{"compound": "freestanding (001)-oriented Hf0.5Zr0.5O2 thin film 6 cation layers thick, cut from the ferroelectric orthorhombic Pca2_1 phase", "system": "polar axis ∥ c, Hf–Zr alternating planes, 1×2 cell, 2(OH⁻ on +P face + H⁺ on −P face), 1 Ca on Hf and 1 V_O per 53 Å² cell, dopants at the +P surface, in its outermost cation layer", "method": "PBEsol on r2SCAN+rVV10 geometries", "remark": "not checked against measurements; includes a lasting rearrangement of the host; sensitive to the arrangement of H", "doping-induced change in the vacuum level difference (positive polar surface minus negative polar surface) [eV]": 0.78}
{"compound": "free-standing wz-ZnO(0001) (bulk space group P6_3mc, thickness of 7 cation layers)", "system": "2×2 supercell, 2 × (OH⁻ on the +P face, H⁺ on the −P face), 1 Mg_Zn per 36 Å² cell in the outermost −P cation layer", "method": "PBEsol on r2SCAN+rVV10 geometries", "remark": "not checked against measurements; sensitive to the arrangement of H", "doping-induced change in the vacuum level difference (positive polar surface minus negative polar surface) [eV]": 0.08}
{"compound": "free-standing (001) slab of monoclinic (P21/c) Hf0.5Zr0.5O2 with 6 cation layers", "system": "planes alternating Hf and Zr, 2×1 in-plane supercell, unpassivated, 2 Y substituting Hf plus 1 O vacancy per 53 Å² surface cell, dopants mid-film", "method": "LDA on r2SCAN+rVV10 geometries", "remark": "not checked against measurements; its sign can depend on which middle layer the dopants took", "vacuum-level shift on doping at the face where the level was initially higher minus that at the face where it was initially lower [eV]": 0.11}
{"compound": "a free-standing (-111) film of 6 cation layers cut from monoclinic (P21/c) HfO2", "system": "with 2 H2O taken up on each face, doped with 2 Al for Hf and 1 O vacancy per 44 Å² cell, dopants in the second cation layer", "method": "LDA on r2SCAN+rVV10 geometries", "remark": "not checked against measurements; sensitive to the arrangement of H", "change in the vacuum level difference across the slab relative to the undoped slab (surface closer to the dopants minus surface farther away) [eV]": -0.37}
{"compound": "freestanding (111)-oriented HfO2 thin film 6 cation layers thick, cut from the ferroelectric orthorhombic Pca2_1 phase", "system": "Ps ∥ c, OH⁻-covered positive face and H⁺-covered negative face (1 each), 2 La on Hf and 1 V_O per 45 Å² cell, dopants in the surface cation layer under the H⁺", "method": "r2SCAN on r2SCAN+rVV10 geometries", "remark": "not checked against measurements; includes a lasting rearrangement of the host; sensitive to the arrangement of H", "doping-induced change in the vacuum level difference (positive polar surface minus negative polar surface) [eV]": 0.67}
{"compound": "a free-standing (001) film of 6 cation layers cut from polar orthorhombic (Pca21) ZrO2", "system": "polar axis c, 1×2 cell, with 2 × (OH⁻ added on the positive face and H⁺ added on the negative face), doped with 2 Gd for Zr and 1 O vacancy per 53 Å² cell, dopants in the outermost cation layer at the polarization's positive face", "method": "LDA on r2SCAN+rVV10 geometries", "remark": "not checked against measurements; includes a lasting rearrangement of the host; sensitive to the arrangement of H", "doping-induced change in the vacuum level difference (positive polar surface minus negative polar surface) [eV]": 0.06}
{"compound": "a free-standing (111) film of 6 cation layers cut from polar orthorhombic (Pca21) HfO2", "system": "polar axis c, with 1 × (OH⁻ added on the positive face and H⁺ added on the negative face), doped with 1 Ti for Hf per 45 Å² cell, dopants in the outermost cation layer at the polarization's positive face", "method": "r2SCAN on r2SCAN+rVV10 geometries", "remark": "not checked against measurements; sensitive to the arrangement of H", "doping-induced change in the vacuum level difference (positive polar surface minus negative polar surface) [eV]": 0.02}
{"compound": "freestanding (001)-oriented ZrO2 thin film 6 cation layers thick, cut from the ferroelectric orthorhombic Pca2_1 phase", "system": "polar axis ∥ c, per 1×2 cell of 53 Å²: 2 OH⁻ on the positive face, 2 H⁺ on the negative face, 1 Ca-for-Zr substitutions, 1 O vacancy, with Ca in the surface cation layer at the negative end of the polarization", "method": "r2SCAN+rVV10", "remark": "not checked against measurements; includes a lasting rearrangement of the host; sensitive to the arrangement of H", "doping-induced change in the vacuum level difference (positive polar surface minus negative polar surface) [eV]": -0.90}
{"compound": "free-standing wz-AlN(0001) (bulk space group P6_3mc, thickness of 7 cation layers)", "system": "2×2 supercell, 3 OH⁻ added on the face P points toward and 3 H⁺ on the opposite face, 1 substitutional Sc_Al per 33 Å² in the outermost cation layer of the face P points toward", "method": "LDA on r2SCAN+rVV10 geometries", "remark": "not checked against measurements; includes a lasting rearrangement of the host; sensitive to the arrangement of H", "doping-induced change in the vacuum level difference (positive polar surface minus negative polar surface) [eV]": 0.07}
{"compound": "freestanding (111)-oriented ZrO2 thin film 6 cation layers thick, cut from the ferroelectric orthorhombic Pca2_1 phase", "system": "P ∥ c, 1 OH⁻ (positive face) and 1 H⁺ (negative face) per 46 Å² cell, with 2 Al in place of Zr and 1 missing O, dopants in the midplane layers", "method": "LDA on r2SCAN+rVV10 geometries", "remark": "not checked against measurements; sensitive to the arrangement of H; its sign can depend on which middle layer the dopants took", "doping-induced change in the vacuum level difference (positive polar surface minus negative polar surface) [eV]": 0.28}
{"compound": "a free-standing (010) film of 6 cation layers cut from polar orthorhombic (Pca21) HfO2", "system": "polar axis c, 2×1 cell, bare, doped with 1 Si for Hf per 53 Å² cell, dopants in the middle layers", "method": "r2SCAN on r2SCAN+rVV10 geometries", "remark": "not checked against measurements; its sign can depend on which middle layer the dopants took", "vacuum-level shift on doping at the face where the level was initially higher minus that at the face where it was initially lower [eV]": 0.06}
{"compound": "freestanding (111)-oriented Hf0.5Zr0.5O2 thin film 6 cation layers thick, cut from the ferroelectric orthorhombic Pca2_1 phase", "system": "polar axis c, Hf and Zr in alternate planes, 1×2 cell, with 2 × (OH⁻ added on the positive face and H⁺ added on the negative face), doped with 1 Si for Hf per 91 Å² cell, dopants in the outermost cation layer at the polarization's positive face", "method": "r2SCAN on r2SCAN+rVV10 geometries", "remark": "not checked against measurements; includes a lasting rearrangement of the host; sensitive to the arrangement of H", "doping-induced change in the vacuum level difference (positive polar surface minus negative polar surface) [eV]": -0.08}
{"compound": "a free-standing (001) film of 6 cation layers cut from polar orthorhombic (Pca21) ZrO2", "system": "polar axis c, 1×2 cell, with 2 × (OH⁻ added on the positive face and H⁺ added on the negative face), doped with 2 Y for Zr and 1 O vacancy per 53 Å² cell, dopants in the outermost cation layer at the polarization's negative face", "method": "LDA on r2SCAN+rVV10 geometries", "remark": "not checked against measurements; includes a lasting rearrangement of the host; sensitive to the arrangement of H", "doping-induced change in the vacuum level difference (positive polar surface minus negative polar surface) [eV]": -0.81}
{"compound": "freestanding (010)-oriented HfO2 thin film 6 cation layers thick, cut from the ferroelectric orthorhombic Pca2_1 phase", "system": "polar axis c, 2×1 cell, bare, doped with 2 N for O and 1 O vacancy per 53 Å² cell, dopants in the middle layers", "method": "PBEsol on r2SCAN+rVV10 geometries", "remark": "not checked against measurements; the doped film is only metastable; includes a rearrangement of a face; its sign can depend on which middle layer the dopants took", "vacuum-level shift on doping at the face where the level was initially higher minus that at the face where it was initially lower [eV]": -0.01}